Computed values

formula; system; functional; remark; result
OH-terminated α-cristobalite SiO2(101) bearing 4.9 single Si–OH groups per square nanometer; "O atom (in C4H10AlO4; bonded to O and Al) of the adsorbed product of the step O-AlMe(OiPr)* + O3 → O-Al(OiPr)(OOOMe)* (earlier: AlMe2(OiPr) monomer binds at O-H and loses Me as CH4), adsorbed at an areal density of 0.61/nm²"; r²SCAN ΔSCF on r²SCAN+rVV10 geometries; "its lab check passed, but had no case like this; the product may have lower forms"; initial-state part of the O 1s shift (relative to the substrate's own line) 0.75 eV
amorphous Al2O3 with 7.2 F per nm²; "O atom (bonded to H and C; donating an H bond to F) of intact adsorbed HCOOH, coverage 0.90 per nm²"; r²SCAN ΔSCF on r²SCAN+rVV10 geometries; "its lab check passed, but had no case like this; one small patch, and a learned potential made the glass; the surface is metastable, as it has a lower form"; initial-state part of the O 1s shift (relative to the substrate's own line) 2.51 eV
a-HfO2 (6.7 OH/nm²); "O atom (bonded to Mo; accepting an H bond from O) of intact adsorbed MoO2Cl2, adsorbed at an areal density of 0.84/nm²"; r²SCAN ΔSCF on r²SCAN+rVV10 geometries; "not checked against measurements; one small patch, and a learned potential made the glass"; initial-state part of the O 1s shift (relative to O bonded to Mo in gaseous MoO2Cl2) -1.20 eV
SiO2/Si(110); "O atom (bonded to 2 Si at 1.62 to 1.66 Å with an angle of 142°; 3.3 Å from the defect's centre; 0.9 Å into the amorphous SiO2 from the interface) at a Si dangling bond (backed by three Si, a centre of the Pb family) (charge 0; spin moment 1 μB; 0.8 Å into the Si from the interface) in a stack"; PBEsol ΔSCF on HSE06 geometries; "atoms' shifts narrowly missed their lab check; one small model of the interface"; "initial-state part of the O 1s shift (relative to the same atom without the defect) 0.00 eV; final-state (screening) part of the O 1s shift (relative to the same atom without the defect) -0.01 eV"